Simulation summary

DFT-PBEsol gives the calcium titanium tin oxide Ca$_{2}$TiSnO$_{6}$ [P4/mmm] a calculated energy band gap of 1.7 eV. HSE06@PBE gives Te$_{3}$MoO$_{12}$ [P4/m] a calculated energy band gap of 2.0 eV. hybrid DFT (HSE06) predicts that cubic perovskite TiBaO$_{3}$ has a calculated energy band gap of 3.1 eV. As measured, TiBaO3 (Pm-3m) has a band gap of 3.41 eV (thermal gap from high-temperature equilibrium conductivity (above 600 C), conductivity minimum vs PO2). PBE0@PBE gives the rubidium potassium mercury oxide RbKHgO$_{2}$ [I4mm] a calculated energy band gap of 4.3 eV. GW (G0W0 from PBE) gives the indium aluminum arsenide InAl$_{2}$As$_{3}$ [P3m1] a calculated energy band gap of 1.3 eV. GFN1-xTB (tight binding) gives MoNbSe4 [P-6m2] (at 2 GPa) a calculated energy band gap of 0.0 eV. HSE06@PBE predicts that ordered ZnS$_{0.25}$Se$_{0.5}$Te$_{0.25}$ [I-4] (+2.25% uniaxial deformation along [100]) has a calculated energy band gap of 2.0 eV. HSE06@PBE predicts that a two-dimensional (2D) nanosheet of WSSe (uniaxial Δa/a$_{0}$ = +4% at fixed transverse dimensions, with a the shortest lattice vector) has a calculated energy band gap of 1.8 eV. DFT-PBEsol gives ordered Ga$_{0.75}$Al$_{0.25}$As [P-4m2] a calculated energy band gap of 0.7 eV. When Ga0.75Al0.25As (alloy, F-43m) is measured, the band gap is 1.81 eV (film, 300 K, direct, reflectivity). B3LYP predicts that GeSi$_{2}$N$_{4}$ [Pm] (at 15 gigapascals) has a calculated energy band gap of 6.0 eV. GW (G0W0 from PBE) predicts that ordered InP$_{0.5}$As$_{0.5}$ [P-4m2] (at 0.5 gigapascals) has a calculated energy band gap of 0.7 eV. PBE+D3(BJ) gives triclinic AgSiF6 [P-1, triclinic] a calculated energy band gap of 0.0 eV.